ZnRh$_{5}$Mo$_{4}$ (110) in P4/mmm, film thickness 7.7 Å by PET-MAD-S 1.6 (machine-learned potential) → surface energy 2.81 J/m²
Zn$_{3}$BeS$_{2}$Se$_{2}$ (11$\bar{2}$0) in R3m, film thickness 7.6 Å by HSE06 → surface energy 0.39 J/m²